Computed values

Compound  Symmetry  Case  Theory  Result  measured
BiLaCaSrO₆  Pc  -  r²SCAN+rVV10  average volume per atom 14.7 Å³/atom  -
Al₆Co₅ (100)  Immm  -  RPBE  ΔE_ads of undissociated N₂ at the RPBE level -0.75 eV  -
Li2BaSnS4  I-42m  -  G0W0 from r²SCAN (with r²SCAN's spin-orbit coupling added)  minimum vertical band gap from one-shot GW with spin-orbit coupling 4.35 eV; lowest direct bandgap relative to the fundamental bandgap (one-shot GW with spin-orbit interaction) 0.00 eV  -
As₂Te₂Se  R3̄m  -  the study of doping limits (r²SCAN+rVV10, against HSE06's band edges)  n-type doping limit below the CBM 0.35 eV; EF − EV at the p-type doping limit -0.09 eV  -
IrKS₂  R3̄m  neutral vacancy on the S sublattice  r²SCAN  total magnetic moment change ΔM upon vacancy formation 0.00 Bohr magnetons  -
iron sesquioxide (Fe₂O₃)  Ia3̄  -  r²SCAN  formation energy -1.63 eV per atom  Fe2O3 (hematite, R-3c): formation enthalpy = -196.5 kcal/mol, or -1.704 eV/atom (298 K)
stannite-type InZn₂CuSe₄  -  -  r²SCAN+rVV10  surface energy γ of the (001) face with its energetically favored termination 0.642 J m-2  -
magnesium metaborate (MgB₂O₄)  C2/c  -  a learned potential, on slabs that it relaxed and DFT didn't  ⟨γ⟩_Wulff (MLIP-relaxed slabs, not DFT-relaxed) 0.95 J m-2; relative area of the predominant {hkl} family on the equilibrium crystal shape (ECS), from MLIP-optimized slabs without DFT reoptimization 38 %; Wulff shape flatness (MLIP-relaxed slabs, no DFT relaxation) 1.296; equilibrium morphology elongation (slabs optimised with an ML potential, not with DFT) 1.69; Wulff shape sphericity (MLIP-relaxed slabs, no DFT relaxation) 0.86  -